DFT results

[RPBE//r²SCAN+rVV10] clean GaN(10-10), reaction AlCl3(g) → AlCl2* + Cl* (dissociative adsorption; AlCl2 goes to the N atom and Cl to the Ga atom) at two top atoms that surface each other across a trough (bare Ga and bare N), 1.32 nm² cell (remark: not checked against measurements): adsorption energy of the reactant before it reacts (negative values mean binding) = -2.00 eV, energy of the product relative to the separated reactants = -1.90 eV
[ωB97M-V//r²SCAN+rVV10 with a CCSD(T) cluster correction] α-cristobalite SiO2(101) with single silanols (one OH per surface Si) at 4.9 per nm², reaction O-SiH3* + H2O2 → O-SiH2(OH)* + H2O (oxidant's insertion; following O-H* + SiH3(NiPr2) → O-SiH3* + HNiPr2; the grafted Si is bonded to one O of the surface), 1.63 nm² surface cell (remark: not checked against measurements): adsorption energy of the reactant before it reacts (negative values mean binding) = -0.66 eV, energy of reaction between isolated reactants and isolated products = -5.12 eV, energy of the adsorbed products relative to the separated reactants, before desorption = -5.52 eV, product desorption energy = 0.40 eV
[RPBE//r²SCAN+rVV10] bare wurtzite ZnO(10-10), reaction WF6 → WF5* + F* (dissociative adsorption), 1.34 nm² cell (remark: not checked against measurements): adsorption energy of the reactant before it reacts (negative values mean binding) = -0.45 eV, energy of the product relative to the separated reactants = -0.72 eV
[HSE06-D3(BJ)//r²SCAN+rVV10] bare (0001)-oriented α-Al2O3 substrate, reaction Hf(NEtMe)4 → Hf(NEtMe)3* + NEtMe* (dissociative adsorption), 1.37 nm² surface cell (remark: not checked against measurements): adsorption energy of the reactant before it reacts (negative values mean binding) = -6.63 eV, energy of the product relative to the separated reactants = -6.09 eV, best-site reaction energy, separated reactants to product (best of the sites found) = -6.70 eV
[RPBE//r²SCAN+rVV10] clean Si(001)-2×1, reaction PH3(g) → PH2* + H* (dissociative adsorption; PH2 goes to the Si atom and H to the Ge atom) at neighbouring atoms of two dimers in one row (bare Si and bare Ge), 2.36 nm² cell (remark: not checked against measurements): adsorption energy of the reactant before it reacts (negative values mean binding) = -0.67 eV
[RPBE//r²SCAN+rVV10] clean monoclinic WO3(001) surface, etch step CH3F(g) → CH3 (on 1 O) + F (on 1 W) (CH3F breaking its C-F bond), 1.08 nm² surface cell (remark: not checked against measurements): ΔE_ads before reaction (negative if bound) = 0.01 eV, E(product) − E(separated reactants) = 0.23 eV
[ωB97M-V//r²SCAN+rVV10] fluorine-terminated m-HfO2(-111) with a F surface density of 18.3 nm⁻², ligand transfer F* + SiCl4 → Cl* + SiFCl3, which hands Cl to a top Hf atom (originally bonded to 5 F and 3 O), 1.31 nm² surface cell (remark: not checked against measurements; the starting site has a lower form; the surface is metastable, as it has a lower form): ΔE_ads before reaction (negative if bound) = -0.50 eV, ΔE from separated reactants to adsorbed products, prior to desorption = -0.26 eV, ΔE_rxn (separated reactants → separated products, lowest-energy surface configuration found) = -0.14 eV
[RPBE//r²SCAN+rVV10] otherwise H-covered Si(001)-2×1, with one As atom just under the site, reaction SiHCl3(g) → SiHCl2* + Cl* (dissociative adsorption) at the two atoms of one dimer (bare Si and bare Si), 2.36 nm² cell (remark: not checked against measurements): adsorption energy of the reactant before it reacts (negative values mean binding) = 0.27 eV, energy of the product relative to the separated reactants = -0.74 eV
[rev-vdW-DF2//r²SCAN+rVV10] bilayer-stepped 4H-SiC(000-1), otherwise H-saturated, reaction SiCl3CH3(g) → SiCl2CH3* + Cl* (dissociative adsorption) at two neighbouring atoms of a step's edge (bare Si and bare Si), 2.62 nm² surface cell (remark: not checked against measurements; a structure isn't fully relaxed; its electronic state is in doubt): adsorption energy of the reactant before it reacts (negative values mean binding) = -0.43 eV, energy of the product relative to the separated reactants = -2.85 eV
[rev-vdW-DF2//r²SCAN+rVV10] chlorine-covered silicon (001)-2×1 surface containing rebonded SB steps, reaction SiH2(g) + Cl* → SiH2Cl* (insertion in a surface bond) at a surface Si atom that is rebonded to a step, 4.73 nm² surface cell (remark: not checked against measurements; a structure isn't fully relaxed): adsorption energy of the reactant before it reacts (negative values mean binding) = -1.71 eV, best-site reaction energy, separated reactants to product (best of the sites found) = -2.80 eV
[rev-vdW-DF2//r²SCAN+rVV10] H-terminated Si0.75Ge0.25(001)-(2×1), pseudomorphically strained to Si (−1.0%), reaction Si2H6(g) + H* → SiH3* + SiH4(g) (exchange with a surface group; the molecule's Si atom gives one of its own H atoms to the leaving group, and takes the surface's) at a surface Si atom, 2.36 nm² surface cell (remark: not checked against measurements; one random arrangement of the alloy): adsorption energy of the reactant before it reacts (negative values mean binding) = -0.35 eV, energy of reaction between isolated reactants and isolated products = -0.32 eV, energy of the adsorbed products relative to the separated reactants, before desorption = -0.47 eV, product desorption energy = 0.15 eV
[HSE06-D3(BJ)//r²SCAN+rVV10 with a ωB97M-V cluster correction] H-covered Ge(111) with one adatom bound to each topmost Ge, etch step (*Ge)3GeH + H2O(g) → (*Ge)2GeH(OH) + *GeH (H2O breaking the Ge-Ge back bond), 1.25 nm² surface cell (remark: not checked against measurements): ΔE_ads prior to reaction (< 0 when bound) = -0.11 eV, E(product) − E(separated reactants) = 0.94 eV
[RPBE//r²SCAN+rVV10] GaAs(111)B-2×2 free of foreign adsorbates, reaction H2(g) → H* + H* (dissociative adsorption) at two atoms of one trimer (bare As and bare As), 1.66 nm² surface cell (remark: not checked against measurements): adsorption energy of the reactant before it reacts (negative values mean binding) = 0.00 eV, energy of the product relative to the separated reactants = 0.46 eV
[RPBE//r²SCAN+rVV10] amorphous Si3N4 with 4.3 NH2 and 4.3 NH per nm², reaction N-H* + HfCl4 → N-HfCl3* + HCl (first ligand exchange), 1.16 nm² cell (remark: not checked against measurements; one patch of a glass that a learned potential made): adsorption energy of the reactant before it reacts (negative values mean binding) = -0.34 eV
[rev-vdW-DF2//r²SCAN+rVV10] clean NiO(100) surface, etch step CH3Cl(g) → CH3 (on 1 Ni) + Cl (on 1 Ni) (CH3Cl breaking its C-Cl bond), 1.38 nm² surface cell (remark: not checked against measurements; no Hubbard U): ΔE_ads before reaction (negative if bound) = -0.50 eV, E(product) − E(separated reactants) = -0.71 eV
[r²SCAN+rVV10] bare r-TiO2(110) (r = rutile), etch step CH2F2(g) → CH2F (on 1 O and 1 Ti) + F (on 1 Ti) (CH2F2 breaking its C-F bond), 1.15 nm² surface cell (remark: not checked against measurements; sensitive to the slab's thickness): ΔE_ads before reaction (negative if bound) = -0.82 eV, E(product) − E(separated reactants) = -2.02 eV